Calculated properties

Ca₂BiF(001) (P2₁/c) (3.4 Å thick film) was studied in DFT-PBEsol, where its surface energy equals 0.48 J/m².
Within DFT-r2SCAN, PbGe₂F₆(010) (C2/m) (13.9 Å thick film) is found to have a surface energy of 0.05 J/m².
PtAuAgZn(110) (P4mm) (6.1 Å thick film) was studied in PET-MAD-S 1.6 (machine-learned potential), where its surface energy equals 1.32 J/m².
GaSiO₃(101̄1) (P3̄1m) (10.1 Å thick film) was studied in DFT (LDA) (remark: doubtful: it includes the strain energy of another functional's geometry), where its surface energy equals 1.39 J/m².
ZrCuSn(112̄0) (P6₃mc) (4.4 Å thick film) was studied in DFT-PBEsol, where its surface energy equals 1.46 J/m².
Ca₄O₃F₂(110) (C2/m) (12.6 Å thick film) was studied in vdW-DF3-opt1 (remark: doubtful: it includes the strain energy of another functional's geometry), where its surface energy equals 1.58 J/m².
Within DFT-HSE06, the (100) surface of BaHgAsF (P4/nmm) (6.7 Å film) (remark: doubtful: it includes the strain energy of another functional's geometry) is found to have a surface energy of 0.48 J/m².
Within SevenNet-0 (machine-learned potential), the (010) surface of CaCuBi (Pnma) (6.9 Å film) is found to have a surface energy of 0.53 J/m².
Within DFT-HSE06, SrNiGeN(100) (P4/nmm) (3.8 Å thick film) (remark: doubtful: it includes the strain energy of another functional's geometry) is found to have a surface energy of 1.04 J/m².
V₄Rh(001) (C2/m) (10.5 Å thick film) was studied in HISS (remark: doubtful: it includes the strain energy of another functional's geometry), where its surface energy equals 3.06 J/m².
Cu₄Al(101̄1) (P3̄m1) (9.0 Å thick film) was studied in DFT-PBEsol, where its surface energy equals 1.50 J/m².
Within DFT-r2SCAN, LiAuP₂(010) (C2/m) (4.8 Å thick film) is found to have a surface energy of 0.46 J/m².
TbSeO₃Cl(010) (Pnma) (7.0 Å thick film) was studied in DFT-r2SCAN, where its surface energy equals 0.43 J/m².
Within PET-OMat-S (machine-learned potential), the (11-20) surface of Hf3NbC2Si2 (P3m1) (8.0 Å film) is found to have a surface energy of 1.99 J/m².
ZrNiCuAl(112̄0) (P6̄m2) (4.1 Å thick film) was studied in EAM (force field), where its surface energy equals 1.49 J/m².
Within DFT-PBEsol, Zr₅Ga₃(101) (I4/mcm) (4.8 Å thick film) is found to have a surface energy of 1.77 J/m².
CoPt₂O₆(101̄0) (P3̄1m) (13.2 Å thick film) was studied in PET-OMat-S (machine-learned potential), where its surface energy equals 2.21 J/m².
Within DFT-PBEsol, RbKNaSb(110) (F4̄3m) (14.4 Å thick film) is found to have a surface energy of 0.26 J/m².
Within DFT-PBEsol, SrHN(110) (I4mm) (10.6 Å thick film) (remark: doubtful: the cell isn't fully relaxed) is found to have a surface energy of 0.24 J/m².
The (100) surface of Ta4AlGe (I422) (6.2 Å film) was studied in DFT-HSE06 (remark: doubtful: it includes the strain energy of another functional's geometry), where its surface energy equals 3.08 J/m².
The (11-20) surface of YScAl2N4 (R3m) (6.2 Å film) was studied in DFT-PBEsol, where its surface energy equals 2.10 J/m².
CsZnInP₂(010) (C2/m) (6.2 Å thick film) was studied in DFT (LDA) (remark: doubtful: it includes the strain energy of another functional's geometry), where its surface energy equals 0.61 J/m².
Within PET-OMAD-S (machine-learned potential), the (100) surface of Al3BP3As (Pmm2) (9.2 Å film) is found to have a surface energy of 0.87 J/m².
Cd₃Zn₂SeTe₄(010) (Imm2) (8.8 Å thick film) was studied in r2SCAN+SOC (remark: doubtful: it includes the strain energy of another functional's geometry), where its surface energy equals 0.29 J/m².
La₃NiIn₃Ge₂(101̄0) (P6̄2m) (6.5 Å thick film) was studied in MACE-MPA-0 (machine-learned potential), where its surface energy equals 0.81 J/m².
Within DFT-PBEsol, the (010) surface of Pt6Ni5Si (Cmmm) (17.3 Å film) is found to have a surface energy of 2.43 J/m².
Within DFT-PBEsol, LiSnBr₃(010) (P2₁/m) (6.5 Å thick film) is found to have a surface energy of 0.19 J/m².
TiV₃(001) (Cmcm) (8.4 Å thick film) was studied in DFT-r2SCAN, where its surface energy equals 2.29 J/m².
RhNbO₄(010) (P2/c) (11.4 Å thick film) was studied in DFT-r2SCAN, where its surface energy equals 1.60 J/m².
Within DFT-PBEsol, HfNb₄N₅(100) (I4/m) (10.5 Å thick film) is found to have a surface energy of 1.95 J/m².
The (100) surface of FeF2 (C2/m) (7.7 Å film) was studied in HSE03 (remark: not the ground state; doubtful: it includes the strain energy of another functional's geometry), where its surface energy equals 0.42 J/m².
CsRbIn₂O₂(010) (Cm) (7.1 Å thick film) was studied in DFT-HSE06 (remark: doubtful: the cells may differ in a second way, such as a distortion that only some of them made, so their differences needn't come from the stated change), where its surface energy equals 0.18 J/m².